DFT results

1. m-HfO2, Ti_i defect, net spin 1 μB at charge -1 and 0 μB at charge -2: r2SCAN (remark: one charge would lose its carrier to a band) mass-weighted displacement ΔQ between the charge states (-1/-2) 2.27 amu^½ Å, largest displacement of an atom between the charge states (-1/-2) 0.13 Å
2. baddeleyite (O2Zr), Te_O defect, on the O site with 3 Zr neighbours at a mean 2.09 Å, net spin 1 μB at charge +1 and 0 μB at charge 0: HISS (remark: it has rearranged away from the named sites; one charge is never the lowest (negative U)) mass-weighted displacement ΔQ between the charge states (+1/0) 3.58 amu^½ Å, largest displacement of an atom between the charge states (+1/0) 0.23 Å
3. interstitial O near the Al2O3/GaN(0001) interface, 3.1 Å into the amorphous Al2O3 from interface 1, the Ga face, (0001), of GaN against Al2O3, bonded to 2 Al + 1 O at charge 0, bonded to 3 Al at charge -2: HSE06 (remark: one site in one model; this method missed its lab check; includes rebonding) mass-weighted displacement ΔQ between the charge states (0/-2) 10.4 amu^½ Å
4. alpha-quartz O2Si (P3_221), Os_Si defect, net spin 0 μB at charge 0 and 1 μB at charge -1, in a metastable form at charge -1: DD-r2SCAN (remark: the spin is unsure; a lower electronic state was found) mass-weighted displacement ΔQ between the charge states (0/-1) 6.13 amu^½ Å, largest displacement of an atom between the charge states (0/-1) 0.57 Å
5. 4H-CSi (P6_3mc), (P_Si + H_i) complex, on the quasi-cubic site of Si, net spin 0 μB at charge +2 and 1 μB at charge +1, in a metastable form at charge +1: HISS (remark: one charge is never the lowest (negative U); it has rearranged away from the named sites; the pair isn't bound at some charges) mass-weighted displacement ΔQ between the charge states (+2/+1) 3.00 amu^½ Å, largest displacement of an atom between the charge states (+2/+1) 0.85 Å
6. wurtzite AlN, V_N defect, net spin 0 μB at charge +3 and 1 μB at charge +2: r2SCAN mass-weighted displacement ΔQ between the charge states (+3/+2) 2.46 amu^½ Å, largest displacement of an atom between the charge states (+3/+2) 0.23 Å
7. beta-N4Si3, Os_Si defect, net spin 1 μB at charge +1 and 0 μB at charge 0: DD-r2SCAN mass-weighted displacement ΔQ between the charge states (+1/0) 1.74 amu^½ Å, largest displacement of an atom between the charge states (+1/0) 0.11 Å
8. interstitial H near the interface of amorphous HfO2 on amorphous InGaZn4O7, 4.7 Å into the amorphous HfO2 from interface 1, bonded to 1 O at charge +1, bonded to 3 Hf at charge -1: HSE06 (remark: one site in one model; a metastable level; this method missed its lab check; includes rebonding) mass-weighted displacement ΔQ between the charge states (0/-1) 11.0 amu^½ Å
9. interstitial H near the interface of pseudomorphic Al0.5Ga0.5N on GaN(0001), 5.3 Å into the GaN from interface 1, the Ga face, (0001), of GaN against Al0.5Ga0.5N, bonded to 1 N at charge +1, bonded to 3 Ga at charge -1: HSE06 (remark: one site in one model; this method missed its lab check; includes rebonding) mass-weighted displacement ΔQ between the charge states (+1/-1) 7.7 amu^½ Å
10. beta-Ga2O3 (C2/m), Fe on Ga's site, on the Ga site with 6 O neighbours at a mean 2.00 Å, net spin 5 μB at charge 0 and 4 μB at charge -1: HSE06 (remark: this level is far from its measurements) mass-weighted displacement ΔQ between the charge states (0/-1) 1.42 amu^½ Å, largest displacement of an atom between the charge states (0/-1) 0.14 Å
11. O vacancy close to the Si(110)/SiO2 interface, 4.7 Å into the amorphous SiO2 from interface 2, at a site bonded to 2 Si: HSE06 (remark: one site in one model; one charge is only metastable; this method missed its lab check; includes rebonding) mass-weighted displacement ΔQ between the charge states (+2/0) 19.7 amu^½ Å
12. O vacancy near the interface of HfO2/SiO2 on the Si(001) substrate, 1.6 Å into the amorphous HfO2 from interface 2, the first interface of SiO2 with HfO2, at a site bonded to 3 Hf: HSE06 (remark: one site in one model; one charge is only metastable; the glass itself may hold the carrier; the defect moves or rebonds away from this site; a lower structure may be missing; this method missed its lab check; includes rebonding) mass-weighted displacement ΔQ between the charge states (+2/0) 19.3 amu^½ Å